First-principles data

Q: What does r²SCAN+rVV10 on rev-vdW-DF2 geometries give for an ordered monolayer of C6H6O (R-OH → RO* + H*, R = phenyl, H* on a surface anion) on bare RuO2(110) (5.1 molecules per nm², 2 per cell) (remark: this kind of calculation missed its lab check; r2SCAN+rVV10's magnetism here may be an artefact; such changes were mostly too negative; without spin, though the layer may be magnetic)?
A: The ΔΦ is -2.06 eV.

Task: estimate the HSE06 (relaxed in HSE06) result for a-In-Ga-Sn-O (In:Ga:Sn = 4:1:1) containing an H_i defect (Fermi level at the conduction band minimum, against ½H2) (remark: a learned potential made the glass; the activation energy is too high, to judge by measurements on In-Ga-Zn oxides).
Answer: standard deviation across samples of the minimum formation energy plus long-range diffusion barrier, charge +1 0.05 eV

Task: estimate the rev-vdW-DF2 result for Bi_4 on unpassivated Ge(100) p(2×2) (buckled-dimer reconstruction) (lowest form found, unreacted with the surface) (remark: the same calculation in r2SCAN+rVV10 missed its lab check; may include a change of the surface itself).
Answer: energy gain per atom on clustering of isolated adatoms (positive if clustering is favorable) 0.58 eV and energy cost of splitting off one atom as an isolated adatom 0.97 eV

Q: What does DD-r²SCAN give for the V_Al-Cl_O complex in α-Al₂O₃ (#167) (in its lowest form at each charge) (remark: the supercell may bias an open shell's anisotropy; not checked against measurements)?
A: The change in formation energy per unit tensile biaxial strain in the (001) plane for charge state -1 with the Fermi level at the valence band maximum is -295 meV/%, the lowest slope of formation energy vs. tensile strain among defect orientations, uniaxial stress along [100], charge -1, Fermi level at the valence band maximum is -171 meV/% and the max ∂E_form/∂ε for [100] uniaxial stress, tension positive, maximum taken over orientations, charge state q = -1, ε_F = VBM is -36 meV/%.

Q: What does harmonic transition-state theory on RPBE//rev-vdW-DF2 give for the reaction Mo((CH3)3CN)2(N(CH3)2)2* → Mo((CH3)3CN)(N(CH3)2)2* + (CH3)3CN* on Si-terminated tetragonal MoSi2(112) precovered with 19.4 Mo per nm² (1.65 nm² cell) (remark: an adsorbed state may be short-lived; only an estimate, as no saddle converged; may be too fast, as any rise to the separated fragments isn't counted)?
A: The log10(k_1/s⁻¹), forward step, T = 200 °C is 11.7, the log10(k_1/s⁻¹), forward step, T = 300 °C is 12.2 and the log10(k_1/s⁻¹), forward step, T = 400 °C is 12.5.

Q: What does RPBE//rev-vdW-DF2 give for atomic H adsorbed on Al/Ni-terminated NiAl(110) precovered with 3.2 PF3 per nm² (0.94 nm² cell) (remark: the same calculation in rev-vdW-DF2 missed its lab check on clean surfaces)?
A: The ΔE_form, H₂(g) reference is -0.20 eV and the adsorption energy relative to that on the clean surface (positive = destabilized) is -0.03 eV.

Q: What does transition-state theory on rev-vdW-DF2//r²SCAN+rVV10 give for the reaction N-H* + GeH4 → N-GeH3* + H2 (first ligand exchange) on β-Si₃N₄(0001) (NH₂: 6.0/nm², NH: 6.0/nm²) (1.50 nm² cell) (remark: r2SCAN+rVV10 missed its lab check on barriers)?
A: The lg(r/s⁻¹) per vacant site for reaction from the gas phase at 100 °C and 1 Torr is -19.6, the lg(r/s⁻¹) per vacant site for reaction from the gas phase at 200 °C and 1 Torr is -15.0, the lg(r/s⁻¹) per vacant site for reaction from the gas phase at 300 °C and 1 Torr is -12.0, the lg(r/s⁻¹) per vacant site for reaction from the gas phase at 400 °C and 1 Torr is -9.8, the log10 surface reaction rate constant (s⁻¹, from the adsorbed state, 100 °C) is -12.0 and the log10 surface reaction rate constant (s⁻¹, from the adsorbed state, 200 °C) is -7.0.

Q: What does r²SCAN on HSE06 geometries give for a Pt_Si center in zincblende SiGe (#216) (an ordered alloy, charge +1, spin 1/2, about C3v symmetry, nucleus: Si with 4 Ge at 2.40 Å, 7.8 Å from the atom with the most spin, mean of 3 alike) (remark: sensitive to the k-mesh)?
A: The ∫(ρ↑ − ρ↓) dV over the atom's Voronoi cell is 0.013 electrons.

Task: estimate the ωB97X-D3(BJ) result for the reactant complex of the gas-phase oxidative addition Ru(chd)(CO)2 + PH3 → RuH(PH2)(chd)(CO)2 (singlet; chd: 1,3-cyclohexadiene).
Answer: entropy relative to the separated reactants at 298 K and 1 bar -158.4 J/(mol K) and sum of Hirshfeld atomic charges Σq over the fragment from reactant 1 -0.14 e

Task: estimate the r²SCAN molecular dynamics result for the recoil ejection of Mg from the surface of hydroxylated MgO(111), with 13.1 bridging OH per nm² (kick along the outward normal to the Mg atom, which has 6 Mg-O bonds to the surface and lies 2.02 Å below the highest atom, 0.91 nm² cell at 0 K, one trajectory after a recoil of 22.13 eV).
Answer: E_⊥(Mg) at t = 4.12 fs 20.51 eV, E_⊥(Mg) at t = 8.49 fs 17.63 eV, E_⊥(Mg) at t = 12.36 fs 16.18 eV, E_⊥(Mg) at t = 17.23 fs 14.44 eV, E_⊥(Mg) at t = 21.49 fs 12.36 eV and E_⊥(Mg) at t = 27.23 fs 9.50 eV

Task: estimate the HISS result for a V_O center in alpha-quartz GeO₂ (#152) (net spin 1 μB at charge +1 and 0 μB at charge 0, in a metastable form at charge +1) (remark: one charge is never the lowest (negative U); such values missed their lab check).
Answer: E_rel (q = +1, from the q = 0 geometry) 1.41 eV, Huang–Rhys factor on the q = +1 potential energy surface, starting from the q = 0 structure 60, energy of the effective phonon mode at charge +1, 1D configuration coordinate for the +1/0 transition 20 meV, E_rel (q = 0, from the q = +1 geometry) 2.10 eV, Huang–Rhys factor on the q = 0 potential energy surface, starting from the q = +1 structure 58 and energy of the effective phonon mode at charge 0, 1D configuration coordinate for the +1/0 transition 33 meV

Q: What does r²SCAN molecular dynamics give for the recoil ejection of Ru from the surface of initially bare Ru(0001), then modified (added O: 4.0 per nm²) (kick along the outward normal to the Ru atom, which has 9 Ru-Ru and 1 Ru-O bonds to the surface and lies 1.13 Å below the highest atom, 0.76 nm² cell at 0 K) (remark: this method missed its lab check on differences between elements' cohesive energies; it probably has to squeeze past another atom)?
A: The minimum recoil energy for ejection is 9.36 eV and the ratio of threshold recoil energy to frozen-atom removal energy is 1.08.